MoN2Ti2V [No. 44], -3% strain along [001], no Poisson relaxation by MACE-MPA-0 (machine-learned potential) → lowest optical phonon at the zone centre (negative if imaginary) 158.9 cm⁻¹
ordered Ba0.5Ca0.5AgAs [No. 164], -2% (11-20) biaxial strain by PET-MAD-S 1.6 (machine-learned potential) → lowest optical phonon at the zone centre (negative if imaginary) 56.18 cm⁻¹